{"formula": "Mn4AgAl5", "sg": "P4/mmm, tetragonal", "xc": "TASK", "computed E_gap [eV]": 0.00}
{"formula": "Sn3Hg3Se2Te4", "sg": "C2/m, monoclinic", "case": "C2/m atomic arrangement with 33% mixed pairs", "xc": "DFT (r2SCAN)", "D_calc [g/cm3]": 7.926, "average nearest-neighbor distance ⟨dNN⟩ [angstrom]": 3.010, "cell parameter a [angstrom]": 22.22, "b-axis length [angstrom]": 4.320, "unit-cell parameter c [angstrom]": 7.502, "conventional-cell β [°]": 108.8}